First-principles data

Q: What does rev-vdW-DF2 give for trigonal ordered Sc0.5Al0.5N (#156) (under uniaxial strain of +1.5% in the [0001] direction)?
A: The computed band gap is 3.04 eV.

Q: What does LDA give for rhombohedral ordered PbZr0.6Ti0.4O3 (#160) (biaxial ε∥ = +2.4%, (0001) plane)?
A: The hole mass (harmonic mean over directions) is 1.877 m_e.

Task: estimate the PBEsol result for a two-dimensional crystal of tin(II) oxide (uniaxial Δa/a0 = -1%, with a the shortest lattice vector).
Answer: electron affinity 2.52 eV

Q: What does HSE06 give for a two-dimensional crystal of CeLaTe6 (+1% in-plane biaxial strain)?
A: The largest spin moment on one atom is 0.989 μB.